Calculated properties

double perovskite strontium copper tungstate (112) surface, terminated by a half-occupied layer of O over O
functional: r²SCAN
surface energy per unit area: 0.95 J/m²

barium yttrium tantalate (Ba2YTaO6) (space group Fm-3m), (110)-oriented surface, terminated by 2 O over Ba2YTaO2
functional: r²SCAN
surface energy per unit area: 1.48 J/m²

half-Heusler RhSbTi (110) surface, terminated by RhSbTi over RhSbTi
functional: r²SCAN
surface energy per unit area: 1.68 J/m²

As2GaLiNa2 (110) surface (space group Cmce), terminated by Na over As and Li
functional: r²SCAN
surface energy per unit area: 0.59 J/m²

C2ClLa2 (101) surface (space group C2/c), terminated by La over C2Cl
functional: r²SCAN
surface energy per unit area: 0.75 J/m²

pyrite-type palladium diantimonide (100) surface, terminated by Sb over Pd
functional: r²SCAN
surface energy per unit area: 0.61 J/m²

Ba3In2O11Zn5 (100) surface (space group F-43m), terminated by a half-occupied layer of Zn over Ba
functional: r²SCAN
surface energy per unit area: 1.42 J/m²

BaGe2LaZn2 (10-10) surface (space group P-3m1), terminated by ZnGe over BaLa
functional: r²SCAN
surface energy per unit area: 1.23 J/m²

F3OW (101) surface (space group P2_12_12_1), terminated by F over a half-occupied layer of F, F, F and W
functional: r2SCAN+U
surface energy per unit area: 0.35 J/m²

InNTi4 (010) surface (space group Cmcm), terminated by a half-occupied layer of Ti over TiInN
functional: r²SCAN
surface energy per unit area: 2.11 J/m²

Pd2SnY (110) surface (space group Fm-3m), terminated by Pd2SnY over Pd2SnY
functional: r²SCAN
surface energy per unit area: 1.05 J/m²

ZrVGe (space group I4/mmm), (103) surface, ending in half a plane of V over Ge
functional: r²SCAN
surface energy per unit area: 2.36 J/m²